Calculated properties

According to r2SCAN, the (100) surface plane of Ru₂O₅ (C2/c, no. 15) has a work function φ of 6.72 eV. According to r2SCAN+U, CoSO₄ (Cmcm, no. 63) has a mean linear CTE at 300 K (r2SCAN+U, full QHA) of 8.8 ppm/°C and a fraction of the positive contribution to thermal expansion canceled by modes with negative Grüneisen parameters at 300 K (r2SCAN+U) of 8 %. According to r2SCAN, the (110) surface plane of PdAl (P2₁3, no. 198) has a work function φ of 4.61 eV. At the r2SCAN level, KNa₁₁Rh₆F₃₆ (P321, no. 150) shows a volume per atom of 13.5 Å3/atom. At the HSE06 level, MgZn₈GeF₂₀ (Cm, no. 8) shows a calculated band gap of 4.75 eV. According to r2SCAN+rVV10, ordered AlSb₀.₅As₀.₅ (Pmn2₁, no. 31) has a volume per atom of 25.8 Å3/atom. According to r2SCAN+rVV10, the (001) surface plane of orthorhombic antiperovskite Ba₃SiO has a specific surface energy of 0.36 J m⁻². According to r2SCAN, the (213̄0) surface plane of hexagonal Ni₃Sn (spin-unpolarized) has a work function φ of 4.35 eV. At the r2SCAN+rVV10 level, Cu₂BeSiTe₄ (I4̄, no. 82) shows a G of 33 GPa and a Young's modulus E of 84 GPa. At the HSE06 level, Ho₂(SeO₃)₃ (P6₃/m, no. 176) (remark: 4f levels left out) shows a calculated band gap of 6.29 eV. According to r2SCAN+rVV10, ordered In₀.₅Al₀.₅N (P1, no. 1) has a volume per atom of 12.7 Å3/atom. According to r2SCAN, NiPdGe (P6̄2m, no. 189) has a crystal density of 9.84 g/cm^3, an energy above the convex hull of competing phases of 42 meV/atom, a cohesive energy of 4.61 eV/atom and a density of states at the Fermi energy of 0.26 per eV per atom. Experiment gives NiPdGe (PbFCl type, P4/nmm) a density of 9.74 g/cm³ (X-ray density, X-ray diffraction). At the r2SCAN+U+rVV10 level, Y2V2Si3O12 (I41/acd) shows a formation energy of -3.20 eV/atom. At the HSE06 level, Rb₅Ti₄O₆F₉ (P3̄m1, no. 164) shows a volume per atom of 14.3 Å3/atom. At the r2SCAN level, V16N17 (P-6m2) shows a formation energy of -1.28 eV/atom. According to HSE06, Cd₂NbSbO₇ (P4₁22, no. 91) has a calculated smallest valence-to-conduction band separation at the same k-point of 3.81 eV. At the r2SCAN level, LiCuAl₂S₄ (Pc, no. 7) shows a bulk modulus B of 65 GPa. At the r2SCAN level, Hf2TiMoC4 (P2/m) shows a calculated band gap of 0.00 eV. According to r2SCAN, a neutral O vacancy in CaMn7O12 (Im-3) (O-rich) has a defect formation enthalpy ΔHf of 3.87 eV. At the r2SCAN level, Ni₂PtIrO₈ (Cmmm, no. 65) shows a bulk modulus B of 201 GPa. At the r2SCAN level, Ba₃SrBi₂RhIrO₁₀ (C2, no. 5) shows a formation energy of -1.93 eV/atom. At the an independent-particle absorption spectrum (r2SCAN, shifted to HSE06's gap) level, MgZn₂O₃ (Cmc2₁, no. 36) (gap: HSE06, wavelength: 589, thickness: 500) shows a calculated energy of the absorption threshold above the fundamental gap of 0.02 eV, a RI at 589 nm of 1.86 and a birefringence at 589 nm of 0.014. According to HSE06, Li2YAlO4 (I-42m) has a calculated band gap of 6.94 eV. At the r2SCAN level, Y₄HfN₅ (R3̄m, no. 166) shows a formation energy of -1.94 eV/atom. At the r2SCAN+rVV10 level, MoZn₃In₈Sn₄Sb₁₅Se (Cm, no. 8) shows a crystal density of 5.76 g/cm^3, an energy above the convex hull of competing phases of 108 meV/atom and a cohesive energy of 2.90 eV/atom. At the an estimate of Ce³⁺'s light (r2SCAN+U ΔSCF and a learned potential's force constants, scaled to measurement) level, Ca₂Al₂SiO₇ (Cc, no. 9) (remark: in a strongly distorted host) shows an estimated photon energy of 5d → 4f emission from trivalent cerium of 3.41 eV. At the r2SCAN level, the (211) surface plane of B2 CoAl shows a work function φ of 4.57 eV. According to r2SCAN, W₂B (Fddd, no. 70) has a magnetic moment per atom of 0.00 μB per atom. According to r2SCAN, vulcanite CuTe has a crystal density of 6.57 g/cm^3, an energy above the convex hull of competing phases of 11 meV/atom, a cohesive energy of 3.16 eV/atom and a density of states at the Fermi energy of 0.35 per eV per atom. In the lab, it shows a density of 7.09 g/cm³ (orthorhombic, 298 K) and a cohesive energy of 578 kJ/mol (heats of formation). According to r2SCAN+rVV10, Na₂Si₄O₉ (Ccc2, no. 37) has a magnetic moment per atom of 0.00 μB per atom. At the PBEsol level, CaNiGa (P4/nmm, no. 129) shows a bulk modulus B of 53 GPa. At the HSE06 level, PbAs₄O₁₂ (R3̄, no. 148) shows a calculated band gap of 3.59 eV.